Compound & Space group & System & Functional & Remark & Result \\
\hline
ScCoCuSn & #216 & Fe$_{\mathrm{Cu}}$, 1 in 8 & PBEsol & - & ΔE$_{sub}$ -0.1 eV \\
NbWMo$_{14}$ & #123 & neutral H$_{\mathrm{i}}$, 32-atom cell, from the pure elements & PBEsol & - & formation energy 0.5 eV \\
RbBe$_{4}$As$_{2}$P & #12 & - & CAM-B3LYP & doubtful: it includes the strain energy of another functional's geometry & mixing energy relative to RbBe$_{4}$P$_{3}$ and RbBe$_{4}$As$_{3}$ in the R$\bar{3}$m structure 17.14 meV/atom \\
BaOsBiO$_{6}$ & #149 & neutral Bi$_{\mathrm{i}}$, 27-atom cell, from the pure elements & HSE06 & doubtful: it includes the strain energy of another functional's geometry & formation energy 0.2 eV \\